When the reactant complex of the gas-phase ligand exchange SiHI2CH3 + Al(CH3)3 → SiI2(CH3)2 + AlH(CH3)2 (singlet) is calculated with PW6B95-D3(BJ)//ωB97X-D3(BJ) (remark: not checked against measurements), the enthalpy at 298 K relative to the separated reactants is -31.0 kJ/mol. We ran PW6B95-D3(BJ)//ωB97X-D3(BJ) on the product complex of the gas-phase ligand exchange MoF5 + Al(N(CH3)2)3 → Mo(N(CH3)2)F4 + Al(N(CH3)2)2F (2S+1 = 2) (remark: not checked against measurements) and found that its enthalpy at 298 K relative to the separated reactants is -334.6 kJ/mol. We ran ωB97M-V//ωB97X-D3(BJ) on the product complex of the gas-phase ligand exchange PtH(CH3)2Cp + AlH3 → PtH2(CH3)Cp + AlH2(CH3) (in the singlet electronic state) (remark: not checked against measurements) and found that its enthalpy at 298 K relative to the separated reactants is -114.1 kJ/mol. We ran ωB97M-V//ωB97X-D3(BJ) on the reactant complex of the gas-phase protolysis AlH(CH3)2 + CH3C(O)OH → Al(CH3C(O)O)(CH3)2 + H2 (singlet) (remark: not checked against measurements) and found that its enthalpy at 298 K relative to the separated reactants is -112.4 kJ/mol. We ran PW6B95-D3(BJ)//ωB97X-D3(BJ) on the reactant complex of the gas-phase abstraction CuI + SiCl3 → Cu + SiCl3I (2S+1 = 2) (remark: not checked against measurements) and found that its enthalpy at 298 K relative to the separated reactants is -117.1 kJ/mol. We ran PBE0-D3(BJ)//ωB97X-D3(BJ) on an intermediate of the gas-phase ligand exchange Sc(Me-amd)3 + BH3 → ScH(Me-amd)2 + BH2N(C(CH3)(NCH3))(CH3) (singlet, with both the old and the new bonds; Me-amd: N,N'-dimethylacetamidinate) (remark: not checked against measurements) and found that its enthalpy at 298 K relative to the separated reactants is -205.1 kJ/mol. We ran ωB97M-V//ωB97X-D3(BJ) on an intermediate of the gas-phase silylation Ni(CH2CHCH2)Cp + Si2Cl6 → Ni(SiCl3)Cp + SiCl3CH2CHCH2 (singlet spin state, its reacting bonds limited to the old nickel–carbon and the new nickel–silicon) (remark: not checked against measurements) and found that its enthalpy at 298 K relative to the separated reactants is -26.9 kJ/mol. We ran PBE0-D3(BJ)//ωB97X-D3(BJ) on the pre-reaction complex for the gas-phase abstraction reaction Ti(CH3)Cl3 + CH3 → Ti(CH2)Cl3 + CH4 (2S+1 = 2) (remark: not checked against measurements) and found that its enthalpy at 298 K relative to the separated reactants is -4.2 kJ/mol. When the reactant complex (RC) for the ligand-exchange reaction WH3Br2 + AlH3 → WH4Br + AlH2Br in the gas phase (2S+1 = 2) is calculated with r²SCAN-D4//ωB97X-D3(BJ) (remark: not checked against measurements; strong spin-orbit coupling is left out), the enthalpy at 298 K relative to the separated reactants is -163.5 kJ/mol. We ran r²SCAN-D4//ωB97X-D3(BJ) on an intermediate of the gas-phase oxidative addition Rh(Me-amd)(CO) + H2S → RhH(Me-amd)(SH)(CO) (singlet, with both the old and the new bonds; Me-amd: N,N'-dimethylacetamidinate) (remark: not checked against measurements) and found that its enthalpy at 298 K relative to the separated reactants is -128.4 kJ/mol. When the product complex of the gas-phase ligand exchange RhCl3 + Ga(CH3)3 → Rh(CH3)Cl2 + Ga(CH3)2Cl (singlet) is calculated with PW6B95-D3(BJ)//ωB97X-D3(BJ) (remark: not checked against measurements; a ground state's spin is unsure), the enthalpy at 298 K relative to the separated reactants is -305.0 kJ/mol. We ran PBE0-D3(BJ)//ωB97X-D3(BJ) on an intermediate of the gas-phase ligand exchange Ru(Me-amd)2(CO)2 + AlCl3 → Ru(Me-amd)Cl(CO)2 + Al(Me-amd)Cl2 (singlet, with both the old and the new bonds; Me-amd: N,N'-dimethylacetamidinate) (remark: not checked against measurements) and found that its enthalpy at 298 K relative to the separated reactants is -184.1 kJ/mol.